Calculations on YFeGe (space group P4/nmm) with LDA (remark: doubtful: it includes the strain energy of another functional's geometry) yield an E_f of -0.66 eV/atom. Calculations on HfZrSbP (space group P-6m2) with HSE06 yield an E_f of -1.23 eV/atom. Calculations on La5AuS8 (space group I-4) with PBEsol yield an E_f of -1.93 eV/atom. With TM, we obtain for CaMgCd₂Al₂ (space group P3̄m1) (remark: doubtful: it includes the strain energy of another functional's geometry) an E_f of -0.07 eV/atom. Calculations on Sb₆MoO₁₂ (space group R3̄) with MS-B86bl (remark: doubtful: it includes the strain energy of another functional's geometry) yield an E_f of -1.27 eV/atom. With HSE06, we obtain for BaMnSb2O8 (space group C2/m) an E_f of -1.62 eV/atom. With PBEsol, we obtain for Au6InSn (space group Cmmm) an E_f of -0.10 eV/atom. Calculations on Cr₄SiN₃ (space group P6₃/mmc) with PET-OMat-S (machine-learned potential) (remark: not the ground state) yield an E_f of -0.40 eV/atom.